| Crystal | Space group | System | Functional | Remark | Result |
|---|---|---|---|---|---|
| t-zirconium dioxide | - | interstitial nitrogen atom (Nᵢ) | DD-RSH-CAM | this charge state isn't settled | distance from the N atom to its nearest neighbour, O (charge +3) 1.21 Å; distance from the N atom to its nearest neighbour, O (charge +1) 1.41 Å; distance from the N atom to its nearest neighbour, O (charge -1) 1.45 Å |
| B-tantala | C2/c | interstitial nitrogen atom (Nᵢ) | HSE06 | this charge state isn't settled | distance from the N atom to its nearest neighbour, O (charge +3) 1.24 Å; distance from the N atom to its nearest neighbour, O (charge 0) 1.27 Å; distance from the N atom to its nearest neighbour, O (charge -1) 1.45 Å; distance from the N atom to its nearest neighbour, Ta (charge -3) 2.10 Å |
| monoclinic HfO2 | P21/c | N on O's site, on the 4e site with 3 Hf + 1 O neighbours at a mean 2.19 Å | HSE06 | - | distance from the N atom to its nearest neighbour, O (charge +5) 1.25 Å; displacement of the N atom from the lattice site (charge +5) 1.19 Å; distance from the N atom to its nearest neighbour, O (charge +4) 1.33 Å; displacement of the N atom from the lattice site (charge +4) 1.06 Å; distance from the N atom to its nearest neighbour, O (charge +3) 1.43 Å; displacement of the N atom from the lattice site (charge +3) 0.90 Å |
| tetragonal PTO | - | nitrogen-on-oxygen substitution (NO), at the 2c position, 2 × Ti at ⟨d⟩ = 1.97 Å | HSE06 | - | distance from the N atom to its nearest neighbour, O (charge +3) 1.22 Å; displacement of the N atom from the lattice site (charge +3) 0.26 Å; distance from the N atom to its nearest neighbour, O (charge +2) 1.32 Å; displacement of the N atom from the lattice site (charge +2) 0.19 Å; distance from the N atom to its nearest neighbour, Ti (charge -1) 1.93 Å; displacement of the N atom from the lattice site (charge -1) 0.05 Å |
| YAG (yttrium aluminum garnet) | Ia-3d | interstitial nitrogen atom (Nᵢ) | HSE06 | this charge state isn't settled | distance from the N atom to its nearest neighbour, O (charge +3) 1.24 Å; distance from the N atom to its nearest neighbour, O (charge +2) 1.33 Å; distance from the N atom to its nearest neighbour, O (charge 0) 1.35 Å; distance from the N atom to its nearest neighbour, O (charge -1) 1.47 Å; distance from the N atom to its nearest neighbour, Al (charge -3) 1.78 Å |
| cubic dysprosia | Ia-3 | interstitial nitrogen atom (Nᵢ) | HSE06 | - | distance from the N atom to its nearest neighbour, O (charge +3) 1.26 Å; distance from the N atom to its nearest neighbour, O (charge +2) 1.35 Å; distance from the N atom to its nearest neighbour, O (charge 0) 1.35 Å; distance from the N atom to its nearest neighbour, O (charge -1) 1.48 Å |
| wurtzite zinc(II) oxide | - | interstitial nitrogen atom (Nᵢ) | HSE06 | this charge state isn't settled | distance from the N atom to its nearest neighbour, O (charge +3) 1.24 Å; distance from the N atom to its nearest neighbour, O (charge +1) 1.24 Å; distance from the N atom to its nearest neighbour, O (charge 0) 1.35 Å |
| rhombohedral yttrium oxyfluoride | - | interstitial nitrogen atom (Nᵢ) | HSE06 | - | distance from the N atom to its nearest neighbour, O (charge +3) 1.26 Å; distance from the N atom to its nearest neighbour, O (charge +2) 1.36 Å; distance from the N atom to its nearest neighbour, O (charge +1) 1.47 Å; distance from the N atom to its nearest neighbour, O (charge -1) 1.46 Å |